DFT results

With r²SCAN + SOC, we obtain for MgInSb (Pnma) a band gap Eg including spin-orbit coupling (r2SCAN) of 0.27 eV.